Q: What does HSE06 on r2SCAN geometries give for an O atom (bonded to 2 Ga and 1 Zn; 2.21 Å from the defect) at interstitial H (charge +1; as a hydroxyl; nearest metals Zn at 2.5 Å, Zn at 2.5 Å, In at 2.7 Å, Ga at 3.0 Å and Ga at 3.0 Å) in amorphous InGaZnO4 (cooled at 270 K/ps) (remark: such values missed their lab check; a learned potential made the glass)?
A: The quadrupole coupling C_Q of ¹⁷O is -4.05 MHz.